Computed values

Compound & Space group & Case & Method & Remark & Result \\
\hline
Si(110) with adsorbed H covering the rest of the surface & - & band of the Ge-H stretch of GeH bonded to Ge and two Si (one mode per cell) at the reacting site after the step SiH2Cl2(g) → SiHCl2* + H* (at two bonded surface atoms (bare Ge and bare Ge)), 1.3 nm² cell & r²SCAN+rVV10 & the product may have lower forms & harmonic frequency 2072 cm⁻¹; anharmonic frequency (Morse estimate) 1992 cm⁻¹; harmonic wavenumber after deuteration (H → D) 1475 cm⁻¹ \\
HfZrO4 & #2 & chromium atom occupying a hafnium lattice site, an ordered alloy & G0W0 from r²SCAN + r²SCAN relaxation energies & less sure for a partly filled d or f shell; the host's gap may be too narrow; not converged with the cell's size; not checked against measurements & (2+/+) CTL above the VBM 0.89 eV \\
reaction TiCp(NH)Cl* → Ti(HCl)CpN* on N/Ti-terminated TiN(100) & - & - & optB88-vdW//rev-vdW-DF2 & the same calculation in rev-vdW-DF2 missed its lab check; probably too high; only an estimate, as no saddle converged; the top lies below the separated reactants or products & activation energy (Ea) relative to the adsorbed reactant state 3.02 eV \\
Mo(110) with a terrace O density of 0.9 per nm² & - & etch step *Mo + *O → MoO(g) (the Mo is an adatom, and takes O from the terrace), 1.12 nm² cell & RPBE//r²SCAN+rVV10 & not checked against measurements & ΔE_rxn before desorption of the products 0.50 eV \\
the reaction C2H4* → 2 CH2* on Al/Rh-terminated RhAl(110) & - & - & harmonic transition-state theory on optB88-vdW//rev-vdW-DF2 & the same calculation in rev-vdW-DF2 missed its lab check on barriers & decadic logarithm of the forward rate coefficient in s⁻¹ at 200 °C -7.4; decadic logarithm of the forward rate coefficient in s⁻¹ at 300 °C -3.9; decadic logarithm of the forward rate coefficient in s⁻¹ at 400 °C -1.5; log10 of the site-normalized backward rate constant in s⁻¹ at unit coverages, 300 °C 7.5; log10 of the reaction probability per incident gas molecule at 300 °C -11.5 \\
the gas-phase reaction Ta(OMe)5 + SiH4 → TaH(OMe)4 + SiH3(OMe) & - & - & PBE0-D3(BJ) & not checked against measurements; the saddle lies below the separated products & one-step enthalpic barrier at 298 K, measured from the isolated reactants 23.0 kJ/mol; single-step activation entropy from isolated reactants at T = 298 K, p = 1 bar -165 J/(mol K) \\
Ru & #194 & Ru-site Te at the energy barrier top for 1/3[-12-10] shear on (10-10) & RPBE on r²SCAN geometries & not checked against measurements & segregation energy at the site closest to the fault plane (negative = bound) -0.892 eV \\
Al⁻ + NH2 channel in DEA to Al(NH2) in the gas phase & - & - & B2GP-PLYP-D3(BJ)//ωB97X-D3(BJ) & not checked against measurements & 0 K thermochemical limit for the reaction 4.02 eV \\